crystal & symmetry & case & theory & result \\
\hline
Ba2LaNbO6 & C2/m & -1% uniaxial strain along [100] & PET-MAD-S 1.6 (machine-learned potential) & E$_{strain}$ 0.739 meV/atom; stress along the uniaxial loading direction (positive for tension) -1.471 GPa \\
ScGaAl$_2$N$_4$ & P$\bar{4}$2m, #111 & (001)-plane biaxial strain: +1.5% & PET-MAD-S 1.6+D3(BJ) (machine-learned potential) & E$_{strain}$ 3.457 meV/atom; avg. in-plane stress (+ = tension) 3.128 GPa \\
Na$_2$LiAg$_3$C$_6$ & R32, #155 & under uniaxial strain of +0.75% in the [11$\bar{2}$0] direction & PET-MAD-S 1.6 (machine-learned potential) & E$_{strain}$ -0.005 meV/atom; stress along the uniaxial loading direction (positive for tension) 0.055 GPa \\
BeTe & F-43m & -0.75% uniaxial strain along [110] & PBEsol & E$_{strain}$ 0.482 meV/atom; stress along the uniaxial loading direction (positive for tension) -0.796 GPa \\